First-principles data

Compound, Case, Functional, Remark, Average anion displacement relative to the cations [Å], Effective charge of an anion over its travel [e]
polar Pca2₁ phase of HfO₂ with 6.25 cat.% Y and compensating vacancies on 1.56% of O sites, "(001)-oriented film at +2% epitaxial strain, biaxial, one Hf₃₀Y₂O₆₃ special quasirandom structure, uniform switching through the t-phase", r²SCAN+rVV10, "the tetragonal structure is no minimum here, so the path may pass by others", 0.496, -1.86